[r²SCAN on HSE06 geometries] monoclinic HfO2 in P21/c, Ni on Hf's site, charge -1, spin 1/2, about C1 symmetry, nucleus: Hf with 7 O at 2.04 to 2.25 Å, 3.78 Å from the atom with the most spin (remark: hardly checked against measurements for such a metal; the ground state is unsure; the isotropic part lacks core polarization): isotropic ¹⁷⁷Hf hyperfine coupling a = -3.68 MHz, axial ¹⁷⁷Hf hyperfine coupling b (A∥ = a + 2b) = -0.84 MHz